First-principles data

Crystal, Space group, Case, Method, Remark, Result
bare Ru(0001) surface, -, "band of the antisymmetric In-C stretch of CH3 bonded to In (one mode per cell) at the reacting site after the step InMe3 → InMe2* + Me*, supercell cross-section 1.0 nm²", rev-vdW-DF2, not checked against measurements; the product may have lower forms, "infrared intensity (per cell, field normal to the surface) 0.0 km/mol"
an extra Ni atom in amorphous MgAl2O4, -, "charge -1, mean over cells' lowest sites", r2SCAN meta-GGA, a learned potential made the glass, Bader charge of Ni -0.60 e; net spin moment 1 μB
amorphous In-Ga oxide (In:Ga = 3:1), -, "In atom (neighbours O at 2.12, 2.12, 2.14, 2.14 and 2.18 Å; nearest metal Ga at 3.27 Å; 2.84 Å from the defect) at interstitial H (charge +1; as a hydroxyl; nearest metals In at 2.4 Å, In at 2.6 Å, Ga at 2.8 Å, In at 2.8 Å and In at 3.0 Å)", r2SCAN meta-GGA, "not checked against measurements; a learned potential made the glass; includes a lasting rearrangement of the glass; without the cell's charged background, about 0.2 eV higher per unit of positive charge; with the core hole its sign may differ", initial-state In 1s binding-energy shift (relative to its element's mean in the defect-free film) -0.02 eV; initial-state In 1s binding-energy shift (relative to the same atom without the defect) 0.39 eV
bare Cu(111), -, "In atom (bonded to 3 C, and to 3 Cu of the surface) of intact adsorbed (3-dimethylaminopropyl)dimethylindium, coverage 1.14 per nm²", RPBE ΔSCF on r2SCAN+rVV10 geometries, "its lab check passed, but had no case like this; partly dissociated, with a bond stretched by over 18%; its calibration, in a metal, may not carry over; at best metastable, as a reacted form is lower", "core-level In 3d5/2 binding energy (from the Fermi level, calibrated to one measured line) 443.10 eV"
TiSi2O6 (amorphous), -, "one CH4 molecule, lowest-energy interstitial site of one cell, centre 3.04 Å from the nearest pristine host atom, shortest contact with the host H···O 2.56 Å", rev-vdW-DF2 on r2SCAN+rVV10 geometries, not checked against measurements; a learned potential made the glass, "solution energy (from the free gas, negative if bound) -0.27 eV"
"interfacial In dangling bond backed by two P and one O, with F added, in Al2O3 on In-terminated InP(001)", -, "0.4 Å into the InP from interface 1, its upper cation-terminated (001) face against Al2O3", HISS, "one site in one model; includes a wider rearrangement of the stack; the site was built around H, so may be tight; a lower structure may be missing; the passivant also bonds to other atoms; not checked against measurements", binding energy (positive if bound) relative to a free F atom (Fermi level at the VBM of InP) 3.69 eV; binding energy (positive if bound) relative to a free F atom (Fermi level at mid-gap of InP) 4.54 eV
quartz (SiO2), "P3221, no. 154", "technetium-for-silicon substitution (Tc_Si), net magnetization 1 μB (q = +2), 2 μB (q = +1)", r2SCAN meta-GGA, from an extrapolated curve; such values missed their lab check, "relaxation energy (charge +2, from the geometry of charge +1) 0.97 eV; Huang Rhys factor (charge +2, from the geometry of charge +1) 22"
diffusion of the interstitial O along the coincidence interface of tetragonal MoSi2(110) with Ti(0001), -, "coincidence lattice with 4:9 surface cells, θ = 0.1°, ε(Ti) = 2.8%, 2.5%", RPBE, the same calculation in r2SCAN missed its lab check; an idealized interface; the defect probably lies lower away from the interface, segregation energy from the same defect in bulk MoSi2 (negative if bound) -5.30 eV
rutile SnO2, "P42/mnm, no. 136", "mercury-for-tin substitution (Hg_Sn), charge 0, spin 1, about D2h symmetry, nucleus: Sn with 6 O at 2.06 to 2.07 Å, 5.73 Å from the atom with the most spin, mean of 8 alike", HSE06 hybrid DFT, the isotropic part lacks core polarization, isotropic ¹¹⁹Sn hyperfine coupling a 6.95 MHz; axial ¹¹⁹Sn hyperfine coupling b (A∥ = a + 2b) -0.18 MHz
aqueous cleavage of the Si-O bond of Si(CH(CH3)2)(OH)2-OSiH3 (a cluster model of a low-k film or a silane's monolayer) by water (helped by H3PO4), -, "associative pathway, 3 additional explicit waters, etchant concentration 1 mol/L", PBE0-D3(BJ)/SMD//B3LYP-D4, this method missed its lab check, Gibbs energy of the product complex relative to the separated reactants (25 °C) 30.0 kJ/mol
hexagonal La2O3, P-3m1, "N on O's site next to Zr on La's site, charge +3, spin 1/2, on the O site with 4 La at a mean 2.39 Å, about C1 symmetry, nucleus: O with 1 Zr at 2.17 Å and 3 La at 2.38 to 2.47 Å, 2.81 Å from the atom with the most spin", HSE06 hybrid DFT, -, net p spin on the atom (in its PAW sphere) 0.017 electrons
pristine monoclinic ZrO2(-111), -, "surface O atom (bonded to 2 Zr, and to Ti of the adsorbate; 0.1 Å above the adsorbate-free surface's top heavy atom) beside intact adsorbed TiCl4, surface concentration Γ = 0.75 nm⁻²", HSE06 ΔSCF on r2SCAN+rVV10 geometries, "its lab check passed, but had no case like this", "core-level O 1s binding energy (from the vacuum level of the adsorbate-free surface, calibrated to one measured line) 536.08 eV; core-level O 1s binding-energy shift (relative to the substrate's own line) 0.90 eV"
the reaction CH3CCHC(CH3)O* → CH3CCHCCH3* + O* on Co/Si-terminated CoSi2(110), -, -, optB88-vdW//rev-vdW-DF2, not checked against measurements, reaction energy (each species adsorbed separately) -1.62 eV
wurtzite AlN, "P63mc, no. 186", "boron–zirconium defect pair (B_Al–Zr_Al), in the q = +1 charge state", r2SCAN meta-GGA, "such values missed their lab check, which had only other elements", "initial-state Al 2p binding-energy shift from the perfect crystal (one atom 2.6 Å from the defect's centre) 0.59 eV; initial-state Al 2p binding-energy shift from the perfect crystal (one atom 3.4 Å from the defect's centre) 0.44 eV; initial-state Al 2p binding-energy shift from the perfect crystal (mean over 2 atoms 4.0 Å from the defect's centre, the lower in value of 2 sorts there) 0.38 eV; initial-state Al 2p binding-energy shift from the perfect crystal (one atom 4.0 Å from the defect's centre, the higher in value of 2 sorts there) 0.43 eV; initial-state Al 2p binding-energy shift from the perfect crystal (one atom 4.6 Å from the defect's centre) 0.30 eV"
reaction Ta(NH3)Cp(CO)3* → TaCp(CO)3* + NH3* on N-terminated ε-TaN(10-11), -, -, harmonic transition-state theory on optB88-vdW//rev-vdW-DF2, the same calculation in rev-vdW-DF2 missed its lab check on barriers, "log10 of the forward rate constant in s⁻¹ (200 °C) 13.0; log10 of the forward rate constant in s⁻¹ (300 °C) 13.1; log10 of the forward rate constant in s⁻¹ (400 °C) 13.1; log10 of the backward rate constant in s⁻¹ (300 °C, per site at unit coverages) -3.2"
CO dissociation to C* + O* on Ni/Si-terminated NiSi(111) at 8.6 CO nm⁻² precoverage, -, cell cross-section 1.16 nm^2, r2SCAN+rVV10//rev-vdW-DF2, "the same calculation in rev-vdW-DF2 missed its lab check on clean surfaces' barriers; the layer rearranges into a higher form than its reference, and a lower one may exist; the barrier may be far too high, as the path may not begin at the reactant's lowest pose; the surface itself rearranges", activation barrier from the adsorbed reactant 1.38 eV
TaB2, "P6/mmm, no. 191", "vacancy-mediated migration of niobium, on the Ta sublattice, in a pair with one Ta vacancy", r2SCAN meta-GGA, not checked against measurements; the ideal crystal is unstable in this method; activation energies built on it missed their lab check, migration barrier (within the (001) plane) 6.14 eV; upper bound on the migration barrier (in all three dimensions) 8.36 eV; top of the highest hop in which the guest moves (above the lowest guest-vacancy pair) 5.96 eV
ZrC, "Fm-3m, no. 225", pure shear stress on the (001) plane in the [110] direction, r2SCAN meta-GGA, -, stiffness of the softest long-wavelength acoustic wave (at 24.5% shear strain) 10.2 GPa
a-In-Zn-O (cation ratio In:Zn = 1:1), -, "O atom (bonded to 3 In and 1 Zn; 3.69 Å from the defect) at interstitial H (charge +1; as a hydroxyl; nearest metals In at 2.6 Å, In at 2.6 Å, In at 2.8 Å, Zn at 2.9 Å and Zn at 3.1 Å)", r2SCAN meta-GGA, "not checked against measurements; a learned potential made the glass; without the cell's charged background, about 0.2 eV higher per unit of positive charge; with the core hole its sign may differ", initial-state O 1s binding-energy shift (relative to its element's mean in the defect-free film) 0.40 eV; initial-state O 1s binding-energy shift (relative to the same atom without the defect) 0.39 eV
La2Si2O7 (amorphous), -, "one H2 molecule, at one cell's bottleneck, in a ring of 3 La, 2 Si and 5 O atoms, centred 1.97 Å from the nearest atom of the undisturbed glass, closest contact H to O 1.99 Å", r2SCAN+rVV10, a learned potential made the glass; bonds of the glass change; the barrier is only a lower bound for its path; a lower path may be missing, length of the hop over the barrier 1.3 Å; largest net move of an atom of the glass in the hop over the barrier 2.0 Å; barrier of that single hop from its shallower side (at coarser settings) 0.24 eV; barrier of that single hop from its deeper side (at coarser settings) 0.47 eV
Si-Si bond cleavage in Si(SiH3)2(OH)-SiH3 (a cluster model of silicon) by OH⁻ in aqueous solution, -, "associative pathway, 4 additional explicit waters, etchant concentration 1 mol/L", ωB97M-V/C-PCM//B3LYP-D4, this method missed its lab check; the change with temperature is unreliable, "log10 of the Eyring rate per bond in s⁻¹ (80 °C, 1 mol/L of etchant) 6.2"
hydroxylated m-HfO2(-111) (2.3 terminal + 2.3 bridging OH nm⁻²), -, "one impact of a neutral 25 eV Ar atom, incident along the normal, aimed at a point 0.1 Å from the highest Hf atom, on a line that passes 1.78 Å from O 0.7 Å below the top and 0.10 Å from Hf 1.7 Å below the top, slab at 0 K, at the moment of the greatest force on the projectile", r2SCAN+rVV10 on r2SCAN geometries, "not checked against measurements; one trajectory, not a mean", potential energy (relative to the slab at rest and the projectile far away) 20.16 eV
a-HfO2/ML-WS2, -, "O dangling bond (backed by two Hf) with Cl in place of the O (charge 0; 1.0 Å into the amorphous HfO2 from the interface; nearest its centre are Cl at 0.0 Å, Hf at 2.4 Å and Hf at 2.7 Å) in a stack", PBEsol on HSE06+D3(BJ) geometries, atoms' shifts narrowly missed their lab check; one small model of the interface, initial-state O 1s binding-energy shift caused by the defect (one atom 3.2 Å from the defect's centre) 0.00 eV; initial-state S 2p binding-energy shift caused by the defect (one atom 3.2 Å from the defect's centre) -0.08 eV; initial-state S 2p binding-energy shift caused by the defect (one atom 3.5 Å from the defect's centre) -0.05 eV; initial-state O 1s binding-energy shift caused by the defect (mean over 3 atoms 3.6 Å from the defect's centre) 0.04 eV; initial-state O 1s binding-energy shift caused by the defect (one atom 3.8 Å from the defect's centre) 0.06 eV; initial-state O 1s binding-energy shift caused by the defect (mean over 2 atoms 3.9 Å from the defect's centre) 0.03 eV
h-BN, "P63/mmc, no. 194", "boron–oxygen defect pair (B_N–O_N), at the measured lattice, charge 0, spin 1/2, about C1 symmetry, nucleus: B with 3 B at 1.55 to 1.58 Å, part of the defect and with the most spin", HSE06 hybrid DFT, in a test radical the isotropic part was over 25% off the all-electron value, isotropic ¹¹B hyperfine coupling a 30.7 MHz; axial ¹¹B hyperfine coupling b (A∥ = a + 2b) 24.3 MHz